Simulation summary

DD-RSH-CAM run on MgSe2Zn (No. 115), Al replacing Zn, ordered phase of the alloy (remark: this method missed its lab check) finished: maximum stable charge state, q_max = 1 e, minimum stable charge state = 0.00 e
TASK run on W on Ga's site with added H near the interface of amorphous SiO2 on amorphous InGaZnO4, 0.3 Å into the amorphous InGaZnO4 from interface 1 (remark: one site in one model; the passivant doesn't stay bonded at the defect; an unsure charge correction; its depth differs with its charge; not checked against measurements) finished: (+4/+3) charge transition level above the VBM of amorphous InGaZnO4 = 1.10 eV
HSE06 on r2SCAN geometries run on amorphous indium gallium zinc oxide with an atomic ratio of In:Ga:Zn = 2:3:1, O atom (bonded to 3 Ga and 1 Zn; to 3 Ga without the defect; 2.72 Å from the defect) at an O vacancy (charge +2; the missing O was bonded to 1 In, 1 Ga and 1 Zn; nearest metals Zn at 2.3 Å, In at 2.4 Å, Ga at 2.6 Å, In at 3.0 Å and In at 3.2 Å) (remark: such values missed their lab check; a learned potential made the glass; includes a lasting rearrangement of the glass; the sign means little, as η is near 1) finished: ¹⁷O C_Q = -1.95 MHz
HISS + transition-state theory with r2SCAN prefactors run on hydrogen interstitial (H_i) in low-density amorphous InGaZnO4, density 5.24 g/cc, realization no. 2 of the 168-atom cell (remark: a learned potential made the glass; the activation energy is too high, to judge by measurements) finished: common logarithm of the defect's effective diffusion coefficient in cm² s⁻¹, 400 °C, E_F = E_C, trapping at charge -1 included = -10.2